DFT results

With binary-encounter-Bethe (BEB) theory on Hartree-Fock orbitals with an ωB97M-V threshold, we obtain for gaseous YOBr (name: bromooxoyttrium) (remark: not checked against measurements; Hartree-Fock's electronic state may differ from DFT's) a total electron ionization cross section at 70 eV of 10.5 Å², a total electron ionization cross section at 100 eV of 10.1 Å², a total electron ionization cross section at 200 eV of 7.92 Å², a total electron ionization cross section at 500 eV of 4.61 Å² and a total electron ionization cross section at 1000 eV of 2.78 Å².
Calculations on C<sub>2</sub>H<sub>2</sub>(a) → 2 CH(a) over Ru(10-11) with harmonic transition-state theory on rev-vdW-DF2 (remark: this method missed its lab check on barriers) yield a log₁₀ of the forward rate constant k<sub>f</sub> (s⁻¹) at 200 °C of 9.4, a log₁₀ of the forward rate constant k<sub>f</sub> (s⁻¹) at 300 °C of 10.0, a log₁₀ of the forward rate constant k<sub>f</sub> (s⁻¹) at 400 °C of 10.5, a log10(k<sub>rev</sub>/s⁻¹) at 300 °C, per site at unit coverages of -1.0 and a log10 of the reactive uptake coefficient per gas-surface collision at T = 300 °C of 0.0.